First-principles data

Task: estimate the r²SCAN result for Cd$_{2}$HgTe$_{3}$ (I$\bar{4}$m2).
Answer: lowest zone-centre optic mode frequency (negative when imaginary) 23.96 1/cm

Q: What does MACE-MPA-0 (machine-learned potential) give for Pt$_{3}$Pd$_{5}$ (Cmm2)?
A: The lowest zone-centre optic mode frequency (negative when imaginary) is 81.89 1/cm.

Q: What does PBE give for MgZnO$_{2}$ (R$\bar{3}$m)?
A: The lowest zone-centre optic mode frequency (negative when imaginary) is 183.4 1/cm.

Q: What does SevenNet-l3i5 (machine-learned potential) give for a sheet of VO2?
A: The lowest zone-centre optic mode frequency (negative when imaginary) is 36.57 1/cm.